Calculated properties

Compound  Case  Method  Result
gaseous C6H5F  name: fluorobenzene  ωB97X-D3(BJ)  q_Hirshfeld(F) -0.08 e; Hirshfeld partial charge on the carbon bearing no hydrogen 0.06 e; net charge on each CH group from Hirshfeld population analysis 0.00 e
gaseous CH3CHF  name: 1-fluoroethyl radical  ωB97X-D3(BJ)  q_Hirshfeld(F) -0.09 e; Hirshfeld charge summed over the atoms of the CH moiety 0.06 e; Hirshfeld charge summed over the atoms of the CH₃ moiety 0.04 e; spin population (Hirshfeld) of the fluorine atom 0.12; integrated spin density on the CH fragment (Hirshfeld partitioning) 0.75; integrated spin density on the CH₃ fragment (Hirshfeld partitioning) 0.13
gaseous FSO3H  name: fluorosulfonic acid  ωB97X-D3(BJ)  q_Hirshfeld(F) -0.07 e; q_Hirshfeld(S) 0.59 e; Hirshfeld charge summed over the atoms of the OH moiety 0.05 e; Hirshfeld charge on each O atom that bears no H -0.29 e
gaseous CH2=CF  name: 1-fluorovinyl radical  ωB97X-D3(BJ)  q_Hirshfeld(F) -0.04 e; Hirshfeld partial charge on the carbon bearing no hydrogen 0.04 e; Hirshfeld charge summed over the atoms of the CH₂ moiety 0.00 e; spin population (Hirshfeld) of the fluorine atom 0.14; Hirshfeld N_α − N_β for the C atom bearing no H 0.78; integrated spin density on the CH₂ fragment (Hirshfeld partitioning) 0.08
gaseous CH3CHF⁺  singlet, cation of: 1-fluoroethyl radical  ωB97X-D3(BJ)  q_Hirshfeld(F) 0.12 e; Hirshfeld charge summed over the atoms of the CH moiety 0.51 e; Hirshfeld charge summed over the atoms of the CH₃ moiety 0.37 e